First-principles data

Sn2S3Se, Bi on the Se site (BiSe) in a sheet, substituted fraction x = 1/6 by HISS (remark: doubtful) → VBM depth below vacuum 6.67 eV
triclinic TiTaNb3 in P-1, neutral Ti-on-Nb antisite (TiNb) (next to 4 Nb, 2 Ta and 2 Ti), 30-atom supercell, referenced to the pure elements by r2SCAN+SOC (remark: doubtful: it includes the strain energy of another functional's geometry) → E_f 0.16 eV